Calculated properties

Task: estimate the HSE06 hybrid DFT result for Ba2LaAu [P4/mmm].
Answer: density of states within about 0.2 eV of the Fermi level 1.241 states/eV per atom, mean Fermi velocity 3.240 10⁵ m/s, shear modulus (Hill average) 9.57 GPa, Young's modulus (Hill average) 24.88 GPa, elastic constant C11 35.87 GPa and elastic constant C12 14.28 GPa